Crystal  Case  Theory  Remark  Result
F-terminated Si(110) (one F per surface Si atom)  etch step (*Si)(*SiF)SiF2 + HF(g) → (*Si)SiF3 + *SiHF (HF breaking the Si-Si chain bond; once the site has reacted with 1 F2), 1.25 nm² slab model  HSE06-D3(BJ)//r2SCAN+rVV10 with a CCSD(T) cluster correction  r2SCAN+rVV10 missed its lab check on barriers  activation barrier (from the adsorbed state) 1.86 eV; transition-state energy (relative to the separated reactants) 1.64 eV; reverse barrier 2.76 eV; overall barrier (largest rise from any state to a later one) 1.86 eV
SiO2(101) (α-cristobalite, OCH3 coverage 4.9 nm⁻²)  reaction OMe* + aniline → NHPh* + MeOH, slab cell with a surface area of 1.63 nm²  ωB97M-V//r2SCAN+rVV10  r2SCAN+rVV10 missed its lab check on barriers  activation barrier (from the adsorbed state) 2.02 eV; transition-state energy (relative to the separated reactants) 1.37 eV